Simulation summary

- HfZrSn₂Si₄O₁₆ (space group P4̄m2): MACE-MPA-0 (machine-learned potential) shear modulus (Hill average) 88.50 GPa, Young's modulus (Hill average) 231.6 GPa, highest zone-centre vibration of the computed cell 1012 cm⁻¹, energy of mixing from HfSnSi2O8 and ZrSnSi2O8 in the I-4m2 structure 0.541 meV/atom
- sodium niobate (NaNbO₃) (space group R3c): MACE-MPA-0 (machine-learned potential) shear modulus (Hill average) 40.47 GPa, Young's modulus (Hill average) 106.6 GPa, elastic constant C11 179.6 GPa, elastic constant C12 65.54 GPa, elastic constant C13 55.17 GPa, elastic constant C33 166.0 GPa
- Al5SbP2As2 (space group P1): PET-MAD-S 1.6 (machine-learned potential) shear modulus (Hill average) 39.94 GPa, Young's modulus (Hill average) 99.92 GPa, highest zone-centre vibration of the computed cell 422.2 cm⁻¹, energy of mixing from Al5P3As2 and Al5Sb3As2 in the Imm2 structure 21.96 meV/atom
- Sn₃SiO₈ (space group C2): rigid-ion Morse (force field) shear modulus (Hill average) 61.96 GPa, Young's modulus (Hill average) 164.2 GPa, highest zone-centre vibration of the computed cell 843.7 cm⁻¹, Poisson's ratio (Hill average) 0.325, longitudinal speed of sound in a polycrystal 6.451 km/s, transverse speed of sound in a polycrystal 3.286 km/s
- zincblende SiGe (space group F4̄3m): GFN1-xTB (tight binding) shear modulus (Hill average) 38.85 GPa, Young's modulus (Hill average) 99.63 GPa, elastic constant C11 114.0 GPa, elastic constant C12 57.39 GPa, elastic constant C44 48.02 GPa, Poisson's ratio (Hill average) 0.282
- MnCoB₂ (space group Pmn2₁): SevenNet-l3i5 (machine-learned potential) shear modulus (Hill average) 103.6 GPa, Young's modulus (Hill average) 275.6 GPa
- BaSr₂Nb₃O₉ (space group P3̄m1): MACE-MPA-0 (machine-learned potential) shear modulus (Hill average) 73.60 GPa, Young's modulus (Hill average) 192.3 GPa, highest zone-centre vibration of the computed cell 603.9 cm⁻¹, energy of mixing from SrNbO3 and BaNbO3 in the Pm-3m structure 2.297 meV/atom, Poisson's ratio (Hill average) 0.306, longitudinal speed of sound in a polycrystal 6.686 km/s
- Ba₂TiSnO₆ (space group Fm3̄m): r²SCAN shear modulus (Hill average) 109.2 GPa, Young's modulus (Hill average) 270.6 GPa, energy of mixing from BaSnO3 and BaTiO3 in the Pm-3m structure -6.746 meV/atom, Poisson's ratio (Hill average) 0.238, longitudinal speed of sound in a polycrystal 6.918 km/s, transverse speed of sound in a polycrystal 4.055 km/s
- NaLiTaNbO₆ (space group R3): MACE-MPA-0+D3(BJ) (machine-learned potential) shear modulus (Hill average) 66.50 GPa, Young's modulus (Hill average) 167.4 GPa, elastic constant C11 210.0 GPa, elastic constant C12 62.62 GPa, elastic constant C13 71.90 GPa, elastic constant C33 208.0 GPa
- zinc-blende GeC (space group F-43m): GGA-PBEsol shear modulus (Hill average) 152.7 GPa, Young's modulus (Hill average) 359.6 GPa, elastic constant C11 328.8 GPa, elastic constant C12 114.5 GPa, elastic constant C44 193.5 GPa, highest zone-centre vibration of the computed cell 747.0 cm⁻¹
- CsRbSnI₆ (space group F4̄3m): GGA-PBEsol (remark: doubtful: the run may have ended in a false, metastable or unconverged electronic or spin state) shear modulus (Hill average) 3.01 GPa, Young's modulus (Hill average) 8.34 GPa, Poisson's ratio (Hill average) 0.384
- BaSr₂Hg₃ (space group P3̄m1): SevenNet-l3i5 (machine-learned potential) shear modulus (Hill average) 13.21 GPa, Young's modulus (Hill average) 33.77 GPa, highest zone-centre vibration of the computed cell 101.1 cm⁻¹, energy of mixing from SrHg and BaHg in the Pm-3m structure 7.567 meV/atom, Poisson's ratio (Hill average) 0.278, longitudinal speed of sound in a polycrystal 2.417 km/s
- K₂BiSbO₆ (space group R3): DFT-LDA shear modulus (Hill average) 31.40 GPa, Young's modulus (Hill average) 82.24 GPa, highest zone-centre vibration of the computed cell 606.5 cm⁻¹, Poisson's ratio (Hill average) 0.309, longitudinal speed of sound in a polycrystal 4.631 km/s, transverse speed of sound in a polycrystal 2.433 km/s
- Ba₂ZrSnO₆ (space group P4/mmm): rigid-ion Morse (force field) shear modulus (Hill average) 97.82 GPa, Young's modulus (Hill average) 245.3 GPa, elastic constant C11 293.0 GPa, elastic constant C12 112.7 GPa, elastic constant C13 89.95 GPa, elastic constant C33 324.4 GPa
- Mg2AlInP2O10 (space group P21): MACE-MPA-0 (machine-learned potential) shear modulus (Hill average) 29.14 GPa, Young's modulus (Hill average) 75.76 GPa, highest zone-centre vibration of the computed cell 1072 cm⁻¹, Poisson's ratio (Hill average) 0.300, longitudinal speed of sound in a polycrystal 5.714 km/s, transverse speed of sound in a polycrystal 3.054 km/s
- Ni₂CuAl (space group Pmm2): PET-OMat-S (machine-learned potential) shear modulus (Hill average) 64.52 GPa, Young's modulus (Hill average) 170.8 GPa, Poisson's ratio (Hill average) 0.323, longitudinal speed of sound in a polycrystal 5.782 km/s, transverse speed of sound in a polycrystal 2.954 km/s, elastic Debye temperature 434.4 K